According to r2SCAN, Pt<sub>8</sub>Ir(001) (I4/mmm, tetragonal) (film thickness 5.8 Å) has a γ<sub>surf</sub> of 2.1 J m⁻².
According to PET-OMat-S (machine-learned potential), VTi<sub>2</sub>Si<sub>2</sub>Ge(100) (Cmmm, orthorhombic) (film thickness 10.6 Å) has a γ<sub>surf</sub> of 1.4 J m⁻².
According to PBEsol, the (010) facet of ytterbium orthotantalate (YbTaO<sub>4</sub>) (P2/c, monoclinic) (film thickness 10.7 Å) has a γ<sub>surf</sub> of 0.8 J m⁻².
According to HSE06, the (001) surface of CsTlF2 (C2/m) (5.4 Å film) has a γ<sub>surf</sub> of 0.1 J m⁻².